SevenNet-l3i5+D3(BJ) (machine-learned potential) run on SnZnSe2 (space group #186) finished: E_form = -0.37 eV per atom
DFT (PBEsol) run on Ti2GaGe3 (space group #38) finished: E_form = -0.54 eV per atom
MS-PBEl run on Fe5Al3 (space group #65) finished: magnetization M = 0.14 μB per atom
DFT (PBEsol) run on Sn2GeSi (space group Ama2), (100) surface, 8.5 Å film, hydrogen-capped finished: γ (relative to bulk and molecular H2) = 0.216 J/m2
HSE06 hybrid DFT run on Ti2Co3Ni (space group R-3m), Mn substituting for Ti, 1 in 8 (remark: doubtful: the cells may be in different spin or electronic states, so their differences needn't come from the stated change) finished: near-Fermi-level density of states (DOS, window half-width ≈ 0.4 eV) = 0.479 states/eV per atom
DD-r2SCANH run on NaTl2MnCl6 (space group #87) (remark: doubtful) finished: theoretical largest gap near E_F = 2.419 eV
r2SCAN+D3(BJ) run on zirconium(III) iodide (ZrI3) (space group #162), neutral interstitial N atom, periodic cell with 24 atoms finished: total spin magnetic moment of the cell = 1 μ_B, largest local spin magnetic moment μ_spin = 0.295 μ_B
PET-OMat-S (machine-learned potential) run on MgPd3In3 (space group #166), In-site Pb, 1/12 substitution finished: energy of substitution = 0.78 eV
r2SCAN meta-GGA run on Mg3La3PdAu2(10-10) surface (space group #189), 13.4 Å thick finished: WF = 2.85 eV
HISS run on Lu2TlF7(100) surface (space group #65), 3.4 Å thick finished: electron affinity = 2.83 eV
r2SCAN+rVV10 run on plumbous oxide (PbO) (space group #87), neutral vacant O site, periodic cell with 24 atoms finished: mean radial displacement of the defect's first coordination shell (positive outward) = -0.188 Å, max. displacement of host atoms = 0.241 Å
PBEsol+DMFT run on Ca2MnPt4Ga3 (space group #115) finished: maximum dynamically screened moment of a d shell in the paramagnetic state = 3.784 μ_B, largest instantaneous d-shell magnetic moment = 3.888 μ_B
HSEsol run on Cs2In2As2O (space group C2/m) finished: theoretical E_g = 1.56 eV
TASK run on CaRuO4 (space group #80), neutral Ca self-interstitial, periodic cell with 24 atoms finished: total spin magnetic moment of the cell = 2 μ_B, largest local spin magnetic moment μ_spin = 0.905 μ_B
PET-OMat-S (machine-learned potential) run on Ba2PtZn2 (space group #12), Pt-site Pd, 1/6 substitution finished: energy of substitution = 0.43 eV
DFT (PBEsol) run on Ta3V2C5, (100)-oriented film, parent-cubic {211} orientation, thickness of about 9 Å, with replacement of the outermost tantalum by tungsten finished: mean distance to the closest neighbouring atom = 1.998 Å, z_max − z_min of the atomic positions = 7.573 Å, minimum distance d_min from a substitution site to any atom in the rest of the slab = 1.887 Å
rVV10 run on Ni2Se3S (space group #12), 2D slab, layer count 2 finished: theoretical E_g = 0.00 eV
HISS run on ZrP2O6F2, neutral vacant P site in a sheet, periodic cell with 33 atoms (remark: doubtful) finished: electron affinity = 4.63 eV
evGW0@PBEsol run on InAl3As3Sb (space group P3m1) finished: theoretical largest gap near E_F = 1.086 eV, theoretical HOMO-LUMO energy gap ΔE_HL = 1.086 eV
HSE06 hybrid DFT run on Sr3LaMgIn3 (space group #160) (remark: doubtful: it includes the strain energy of another functional's geometry) finished: E_form = -0.40 eV per atom
DFT (PBEsol) run on TiTaPtAl3 (space group Amm2) finished: near-Fermi-level density of states (DOS, window half-width ≈ 0.2 eV) = 0.470 states/eV per atom, isotropic shear modulus μ (Hill approximation) = 74.15 GPa, Young's modulus E in the Hill approximation = 192.8 GPa, Poisson's ratio from the Hill-averaged bulk and shear moduli = 0.300, polycrystalline longitudinal sound velocity = 5.351 km/s, aggregate shear-wave velocity V_S = 2.860 km/s
r2SCAN+D3(BJ) run on TaMo3S6Te2 (space group #8) finished: cell volume per atom = 20.1 Å3/atom
DFT-LDA run on A15 Nb3Pt, Nb-site Cr, 1/24 substitution finished: near-Fermi-level density of states (DOS, window half-width ≈ 0.4 eV) = 1.102 states/eV per atom, degree of spin polarisation around E_F = 1.45 %, total spin magnetic moment of the cell = 2.457 μ_B, largest local spin magnetic moment μ_spin = 1.835 μ_B
DFT (PBEsol) run on Ir3Rh5Sn4 (space group #6) finished: cell volume per atom = 15.6 Å3/atom